Computed values

Within r2SCAN+U, Ni10Co5O16 [C2] is found to have an E_form of -1.17 eV/atom.
intermetallic MgV6Cu7 [C2/m] was studied in DFT (r2SCAN), where its bulk elastic modulus equals 134 GPa.
The (1 0 0) surface plane of Ti3Ru6AlGe2 (titanium ruthenium aluminum germanide) [Immm] was studied in DFT (r2SCAN), where its work function equals 4.40 eV.
Cr4O5F2 [P-1] was studied in r2SCAN+U+rVV10, where its maximum atomic magnetic moment μ_max equals 2.38 μ_B, its saturation magnetization equals 0.00 T and its E(lowest non-FM order) − E(FM) equals -31 meV per magnetic atom.
LiGdHg7Zn7Se8S8 [Cm] was studied in r2SCAN+rVV10, where its V/N equals 23.6 A^3/atom.
A neutral indium-site vacancy (V_In) in In2Ga3Sb3As2 [Imm2] (under indium-rich conditions) was studied in r2SCAN+rVV10, where its energy of formation equals 2.68 eV.
Within r2SCAN with spin-orbit coupling, ΔSCF scaled to measurement, KScO2 (potassium scandium oxide) [P63/mmc] is found to have an A-band excitation energy of Bi(III) of 3.40 eV.
Re2BC [P-3m1] was studied in DFT (PBEsol), where its calculated bandgap energy equals 0.00 eV.
Within DFT (r2SCAN), LiCuP2S6 [P42/m] is found to have a calculated bandgap energy of 1.60 eV.
Within DFT (r2SCAN), a hydrogen interstitial (H_i) in CuMg2O3 (copper magnesium oxide) [C2/m] (remark: may include the filling of a band) is found to have a H binding energy (one added atom) of -0.64 eV.
The (1 0 1) surface plane of Na2BiCu4O8 (sodium bismuth copper oxide) [Ibam] (slab: large) was studied in RPBE (remark: relaxed again to an a axis 7% longer than its try's), where its E_ads(O) from RPBE equals 2.92 eV, its RPBE adsorption energy of OOH equals 3.95 eV and its E_ads(O) − E_ads(OOH) (RPBE) equals -1.03 eV.
CuO (copper oxide) [P42/mmc] was studied in DFT (r2SCAN), where its total magnetic moment per atom equals 0.00 μB per atom.